{"compound": "YPt2/InGaAs2(110)", "method": "r²SCAN", "interfacial energy [J/m^2]": 0.26}
{"compound": "Ba3ZnIr2O9", "space_group": "P6_3/mmc", "method": "r²SCAN", "size of the spin moment per iridium atom with spin-orbit interaction included [μB]": 0.31}
{"compound": "V3Cr3Sn2", "space_group": "R32", "method": "r²SCAN+SOC", "V orbital moment for magnetization along [4 −4 1] [μB]": -0.022, "Cr orbital moment for magnetization along [4 −4 1] [μB]": -0.009, "Cr orbital moment for magnetization along [110] [μB]": -0.010}
{"compound": "2H-tungsten(IV) telluride", "space_group": "P6_3/mmc", "system": "I incorporated on the Te sublattice (I_Te)", "method": "HSE", "remark": "further charges may be stable", "transition level ε(0/+) measured from the VBM [eV]": 1.00, "transition level ε(0/+) measured down from the CBM [eV]": 0.24}